| Crystal | Case | Theory | Remark | Result |
|---|---|---|---|---|
| amorphous SiO2 with 4.1×10¹⁴ OH/cm² | reaction O-H* + MoO2Cl2 → O-MoO2Cl* + HCl at a full inhibitor layer of tris(dimethylamino)(methyl)silane (bound by SiMe(NMe2)3 + H* → SiC5H15N2* + C2H7N; 1.4 per nm²), 1.45 nm² supercell | rev-vdW-DF2//r²SCAN+rVV10 | not checked against measurements; one patch of a glass that a learned potential made; the slab has a lower form | TS energy relative to separated reactants 0.18 eV; ΔE‡ (from the adsorbed state) 0.67 eV; ΔE, separated reactants → adsorbed products 0.12 eV; E(separated products) − E(separated reactants) 0.19 eV |
| clean Ru(0001) | reaction AlMe2(OiPr) → AlMe(OiPr)* + Me* (AlMe2(OiPr) = isopropoxodimethylaluminium) at a full inhibitor layer of acetic acid (bound by AcOH → C2H3O2* + ½ H2; 7.6 per nm²), less one molecule per cell,, 1.57 nm² supercell | r²SCAN+rVV10 | not checked against measurements; from a constrained structure, not a true saddle | TS energy relative to separated reactants -0.40 eV; ΔE‡ (from the adsorbed state) 0.77 eV |
| amorphous Al2O3 with 7.2 OH per nm² | reaction O-H* + MoO2Cl2 → O-MoO2Cl* + HCl at a full inhibitor layer of HCOOH (bound by HCOOH + OH* → CHO2* + H2O; 4.5 per nm²), 1.11 nm² cell | ωB97M-V//r²SCAN+rVV10 | not checked against measurements; an unconfirmed saddle; one patch of a glass that a learned potential made; the slab has a lower form | TS energy relative to separated reactants 0.68 eV; ΔE‡ (from the adsorbed state) 1.77 eV |
| bare W(110) | reaction Mo(NMe2)4 → C8H23MoN4* + H* (by C-H scission; Mo(NMe2)4 = tetrakis(dimethylamido)molybdenum) at a full inhibitor layer of acetylacetone (enol) (bound by Hacac → C5H7O2* + ½ H2; 2.7 per nm²), 1.48 nm² cell | r²SCAN+rVV10 | not checked against measurements | TS energy relative to separated reactants 0.99 eV; ΔE‡ (from the adsorbed state) 1.73 eV; increase in TS energy caused by the inhibitor, relative to the uninhibited surface, each at its best site 5.38 eV |
| amorphous HfO2 with 6.7 OH per nm² | reaction O-H* + Hf(NMe2)4 → O-Hf(NMe2)3* + HNMe2 (Hf(NMe2)4 = tetrakis(dimethylamido)hafnium) at a full inhibitor layer of butanethiol (bound by BuSH + OH* → C4H9S* + H2O; 3.3 per nm²), less one molecule per cell,, 1.19 nm² cell | HSE06-D3(BJ)//r²SCAN+rVV10 | not checked against measurements; an unconfirmed saddle; one patch of a glass that a learned potential made | TS energy relative to separated reactants -1.11 eV; increase in TS energy caused by the inhibitor, relative to the uninhibited surface, each at its best site 0.95 eV |
| a-Si3N4 with 4.3 NH2/nm² and 4.3 NH/nm² | reaction [CHO2]* + Ru(EtCp)2 → EtCp* + [CHO2]Ru(EtCp) (Ru(EtCp)2 = bis(ethylcyclopentadienyl)ruthenium) at a full inhibitor layer of HCOOH (bound by HCOOH + NH2* → CHO2* + NH3; 4.3 per nm²), 1.16 nm² supercell | ωB97M-V//r²SCAN+rVV10 | not checked against measurements; a higher saddle may lie on the way; from a constrained structure, not a true saddle; its edge-sharing tetrahedra may be unusually reactive; one patch of a glass that a learned potential made; the slab has a lower form | TS energy relative to separated reactants 3.38 eV; ΔE‡ (from the adsorbed state) 4.61 eV |
| clean TiN(100) | reaction MoOCl4 → MoOCl3* + Cl* at a full inhibitor layer of aniline (bound by aniline → C6H6N* + ½ H2; 4.5 per nm²), 1.78 nm² supercell | optB88-vdW//r²SCAN+rVV10 | not checked against measurements; an unconfirmed saddle; the top may be a constrained point on the way into the layer | TS energy relative to separated reactants -0.33 eV; increase in TS energy caused by the inhibitor, relative to the uninhibited surface, each at its best site 4.43 eV |